DFT results

When a surface W atom (bonded to 10 W, and to Si of the adsorbate; 0.1 Å above the adsorbate-free surface's top heavy atom; one of 3 alike) beside reacted SiCl2 (split into ClSi (on W) and Cl (on W)) on bare W(110) slab (coverage 0.88 per nm²) is calculated with PBEsol ΔSCF on r2SCAN+rVV10 geometries (remark: its lab check passed, but had no case like this; other products may be lower), the W 4f7/2 core-level binding energy relative to EF (calibrated against one experimental peak) is 31.26 eV and the W 4f7/2 relative binding energy (substrate line set to zero) is -0.14 eV.